Calculated properties

| Compound | Symmetry | Case | Theory | Remark | Orientationally averaged effective hole mass (harmonic average) [m_e] |
|---|---|---|---|---|---|
| BaSrZr2O6 | P4/mmm | +1.5% isotropic strain within the (001) plane | DFT-PBE | doubtful | 1.253 |